amorphous AlF₃, reaction Al* + 3 F* + 3 SiBr4(g) → Al vacancy + AlBr3(g) + 3 SiFBr3(g) at a top Al atom (originally bonded to 5 F), in-plane supercell area: 1.39 nm2
functional: rev-vdW-DF2//r2SCAN+rVV10
remark: r2SCAN+rVV10 missed its lab check on which materials etch; one site of one small amorphous model
energy of the overall reaction per atom removed: 2.98 eV

the reaction HCOOH* → HCO* + OH* on Ru(0001) precovered with 1.3 (EtCp) per nm², 1.59 nm² cell
functional: optB88-vdW//rev-vdW-DF2
remark: the same calculation in rev-vdW-DF2 missed its lab check on clean surfaces' barriers; an adsorbed state may be short-lived
reverse Ea relative to isolated adsorbed products: 0.80 eV

(2×1)-O/Mo(110) with 1/2 ML of O at 3-fold sites, reaction Hf(NMe2)4 → C8H23HfN4* + H* (by C-H scission, with the H going to the surface's O; Hf(NMe2)4 = tetrakis(dimethylamido)hafnium), 1.12 nm² periodic slab model
functional: r2SCAN+rVV10
remark: crowded by its periodic images; other bonds change too
Bader charge of the reacting Mo atom at the transition state: 0.65 e
Bader charge of the reacting O atom at the transition state: -1.19 e
Bader charge of the reacting C atom at the transition state: -0.01 e
Bader charge of the reacting H atom at the transition state: 0.45 e

monoclinic InAl₇N₈ in Cm, No. 8, W_In defect, ordered phase of the alloy
functional: r²SCAN
nearest-neighbour W–N distance, charge state 0: 1.99 Å
W displacement from the ideal lattice site, charge state 0: 0.23 Å
nearest-neighbour W–N distance, charge state -1: 2.02 Å
W displacement from the ideal lattice site, charge state -1: 0.22 Å

alpha-quartz SiO₂, N_O–B_Si center, charge +1, spin 1/2, about C1 symmetry, nucleus: O with 1 N at 1.33 Å and 1 Si at 1.75 Å, 1.33 Å from the atom with the most spin
functional: HSE06
PAW-sphere p spin population of the atom: 0.215 electrons

reaction Ir(EtCp)* + H* → Ir* + EtCpH* on Ir(111), EtCpH: 1-ethylcyclopentadiene
functional: harmonic transition-state theory on optB88-vdW//rev-vdW-DF2
remark: the same calculation in rev-vdW-DF2 missed its lab check on barriers; the path may rise further; only an estimate, as no saddle converged
lg(kf/s⁻¹) at 200 °C, site-normalised, unit coverages: -9.5
lg(kf/s⁻¹) at 300 °C, site-normalised, unit coverages: -6.1
lg(kf/s⁻¹) at 400 °C, site-normalised, unit coverages: -3.7
log10 of the reverse rate constant in s⁻¹ at 300 °C, per site at unit coverages: 5.9

monoclinic HfZrO₄ in Pc, No. 7, Co_Hf defect, total magnetization (μB): 5 for q = 0, 4 for q = -1
functional: r²SCAN
remark: the same atoms are lower as another defect; the spin is unsure; this method missed its lab check
acceptor level (0/-) above Ev: 0.58 eV
acceptor level (0/-) below Ec: 3.88 eV

InGaZnO₄ in a low-density amorphous state at 5.24 g/cm³, In atom (bonded to 5 O; 3.39 Å from the defect) at interstitial H (charge -1; as H on metal; nearest metals In at 1.8 Å, In at 2.9 Å, Zn at 3.3 Å, In at 3.4 Å and Zn at 3.5 Å)
functional: r²SCAN
remark: not checked against measurements; a learned potential made the glass; usually not the lowest form at this charge; without the cell's charged background, about 0.2 eV higher per unit of positive charge; with the core hole its sign may differ
initial-state In 1s core-level shift (CLS) from the mean In binding energy in the defect-free film: -0.34 eV
initial-state indium 1s core-electron binding energy minus that of the same atom without the defect: -0.01 eV